ordered CdS0.25Se0.75 (space group Pmm2, No. 25), neutral S-on-Se antisite (site 2 of 2), 32-atom cell, from the pure elements; DFT (PBEsol); energy of formation -0.12 eV
Na2CdTiO4(100) surface (space group I-4, No. 82), 12.7 Å film; N12-SX; computed minimum direct band gap 3.979 eV
SnZnSSe, 2D sheet; r2SCAN meta-GGA; unit-cell parameter a 3.876 Å; thickness t measured between outermost atomic centres 4.904 Å
ordered Na2AgP0.5Sb0.5 (space group Amm2, No. 38), Si replacing Sb, 1 in 4; AM05; cell spin magnetic moment 0.919 μB; largest single-site spin moment (m_max) 0.125 μB
LaYGa2 (space group I4/mmm, No. 139); LDA (VWN); average DOS within approximately ±0.4 eV of the Fermi level 0.601 states/eV per atom
AuAlS2(010) surface (space group P2/c, No. 13), 3.5 Å film; HSE06 hybrid DFT; surface energy γ 0.05 J/m2
Ca2ScO3, (001)-cut slab, about 10 Å thick ({110} on the underlying cubic axes), with Sr for the outermost Ca; HSE12s; WF 3.19 eV
Hf4FeP (space group P4/mcc, No. 124), Cl replacing P, 1 in 4; PET-MAD-S 1.6 (machine-learned potential); substitution energy E_sub 1.70 eV
ScRhCoSi2 (space group I-4m2, No. 119); PET-OMat-S (machine-learned potential); volume per atom 14.7 Å3/atom
ordered Mg0.25Cd0.75S0.375Se0.625 (space group Cm, No. 8); DFT (PBEsol); computed largest gap near EF 0.926 eV; computed occupied-unoccupied gap 0.926 eV
PtS (space group P42/m); DD-r2SCANH; computed largest gap near EF 0.877 eV; computed occupied-unoccupied gap 0.877 eV; vs experiment: PtS (tetragonal, B17, P42/mmc): optical gap = 0.8 eV (polycrystal)
K3InBr4(100) surface (space group I4/mmm, No. 139), 6.5 Å film; DFT-LDA (remark: doubtful: it includes the strain energy of another functional's geometry); surface energy γ 0.15 J/m2
Pt7Pd2 (space group P-31m); PET-OMat-S (machine-learned potential); volume per atom 15.5 Å3/atom
ZrCuGa(11-20) surface (space group P-6m2, No. 187), 4.1 Å film; DFT (PBEsol); WF 4.35 eV
GdCu2In, (110)-cut slab, about 9 Å thick, with Ti for the outermost Gd; r2SCAN meta-GGA; net magnetic moment μ 1.04 μ_B/atom
YNbO4(010) surface (space group P2/c, No. 13), 10.8 Å film; EV93; ionization potential 6.55 eV
Al8C3N4 (space group R-3m, No. 166), Si replacing Al (next to 3 C), 3.12% Si; r2SCAN+rVV10; average DOS within approximately ±0.4 eV of the Fermi level 0.041 states/eV per atom
ZrTaSeTe3 (space group P3m1), neutral Ta-on-Zr antisite, 24-atom cell, from the pure elements; r2SCAN+rVV10; energy of formation 2.11 eV
CdPtRh2O6 (space group Cmmm, No. 65), S replacing O (2-fold site), 1 in 24; r2SCAN meta-GGA; substitution energy E_sub 1.84 eV
Cs3AgF4(100) surface (space group Immm, No. 71), 10.1 Å film; WC; ionization potential 2.85 eV
HfSn2Se6, Sc replacing Hf in a sheet, 1 in 4; r2SCAN meta-GGA; substitution energy E_sub 0.34 eV
Co4NiIn5 (space group P4/mmm, No. 123); r2SCAN meta-GGA (remark: doubtful; without LO-TO splitting); maximum zone-center phonon frequency (no LO-TO splitting) 202 cm⁻¹
Mg2Zn4S5Te (space group P3, No. 143), neutral Zn vacancy (next to 4 S), 36-atom cell; DFT (PBEsol); computed largest gap near EF 2.281 eV; computed occupied-unoccupied gap 0.000 eV
Y3RhSi3 (space group P-1, No. 2), neutral interstitial Y, 28-atom cell; DFT (PBEsol); average DOS within approximately ±0.4 eV of the Fermi level 0.536 states/eV per atom
TaNb2W6Al3 (space group Immm); DFT (PBEsol); mean interatomic distance between niobium and its 8 nearest neighbouring atoms 2.733 Å
Pt2Au19Cu14 (space group R-3), far pair; r2SCAN meta-GGA; minimum distance between the two platinum atoms 4.997 Å
RhNiCu2(010) surface (space group C2/m, No. 12), 6.4 Å film; DFT (PBEsol); average nearest-neighbor distance ⟨dNN⟩ 2.450 Å; distance between the top and bottom atomic planes of the slab 5.014 Å; shortest nearest-neighbor distance 2.389 Å
AmOCl (space group P4/nmm, No. 129), neutral O vacancy, 24-atom cell, from the pure elements; r2SCAN meta-GGA; energy of formation 4.13 eV
CaCoTeO6 (space group P312, No. 149), neutral interstitial Li atom, 27-atom cell; r2SCAN meta-GGA (remark: doubtful: the run may have ended in a false, metastable or unconverged electronic or spin state); average DOS within approximately ±0.4 eV of the Fermi level 0.368 states/eV per atom; spin polarisation near the Fermi level -82.28 %; largest single-site spin moment (m_max) 0.549 μB
ZrCrB (space group P4/nmm, No. 129), neutral Zr vacancy, 24-atom cell; HSE03 (remark: doubtful); cell spin magnetic moment 1.854 μB
MgTi3Co4 (space group R-3m, No. 166); r2SCAN meta-GGA (remark: doubtful); average DOS within approximately ±0.4 eV of the Fermi level 0.379 states/eV per atom; spin polarisation near the Fermi level 66.47 %; largest single-site spin moment (m_max) 1.179 μB
Y3PtAl3Ge2 (space group P-62m), (10-10) surface, 6.0 Å film; r2SCAN meta-GGA; average DOS within approximately ±0.2 eV of the Fermi level 0.297 states/eV per atom